Calculated properties

Within HSE06 ΔSCF on r2SCAN+rVV10 geometries, a C atom (in C3H7Cl2Si; bonded to 2 H and 2 C) of reacted Si(nPr)Cl3 (split into C3H7Cl2Si (on Hf and O) and Cl (on Hf)) on hydroxylated m-HfO₂(1̄11) with terminal and bridging OH coverages of 2.3 and 2.3 nm⁻² (areal coverage of 0.76 per square nanometer) (remark: not checked against measurements; other products may be lower) is found to have a core-level C 1s binding-energy shift (relative to C bonded to 2 H and 2 C in gaseous Si(nPr)Cl3) of -1.48 eV.